DFT results

PBE gives WSi2 in Fmmm a DOS within ~0.4 eV of E_F of 0.129 states/eV per atom.
MACE-MPA-0 (machine-learned potential) gives Sn substituting for Ti in TiMoS2Te2 in P3m1 (1 in 4) (remark: doubtful: it includes the strain energy of another functional's geometry) a substitution energy of 2.86 eV.
LAK predicts that Ta3SbN4O4 in Cm (remark: doubtful) has an effective mass of electrons of 0.94 m0.
PBE gives the Va_Pd^× defect in L11 PtPd (32-atom supercell, Pd-rich conditions) (remark: doubtful: it includes the strain energy of another functional's geometry) a defect formation energy of 0.74 eV.
HSE06 gives the Va_N^× defect (site 3 of 4) in monoclinic GeSi2N4 in P21/m, no. 11 (periodic cell with 28 atoms) a calculated largest energy gap near the Fermi level of 2.289 eV and a calculated highest occupied to lowest unoccupied eigenvalue gap of 0.000 eV.
PBE+D3(BJ) predicts that a sheet of monoclinic ZrTiSe2Te2 in Pm, no. 6 (1L nanosheet) (remark: doubtful) has a DOS within ~0.2 eV of E_F of 0.299 states/eV per atom.
PBE gives the (100) surface of MnFeNi2 in I-4m2 (3.6 Å film) a work function of 4.07 eV.
PBE+D3(BJ) gives the As_Se defect in trigonal HfZr2S5Se in P3m1, no. 156 (1-in-4 replacement) (remark: doubtful) a unit-cell parameter c of 17.35 Å.